Simulation summary

Formula	Space group	Functional	Shear modulus [GPa]	Young's modulus [GPa]	Poisson ratio	Density [g/cm³]	Hydrostatic bulk modulus [GPa]	Universal anisotropy index
PrCsP4O12	P2_1, #4	r²SCAN	27.7	69.9	0.26	3.35	48.3	0.24
Cu2Pd5Mg	I4/mmm, #139	r²SCAN	46.5	127	0.37	9.99	159	3.7